[optB88-vdW] HfZrS2Se2 (C2/m), two-dimensional (2D) nanosheet, thickness 1 layer: ionization energy = 6.20 eV
[DFT (PBEsol)] BaSbAs(11-20) (P3m1), slab thickness = 12.0 Å: work function = 3.28 eV
[HSE06 hybrid DFT] Ca2OS (Pmmn): calculated band gap = 3.59 eV
[r2SCAN+D3(BJ)] Ga2PbBr6 (R3), neutral Pb-on-Ga antisite (site 1 of 2), 36-atom cell, from the pure elements: formation energy = 0.72 eV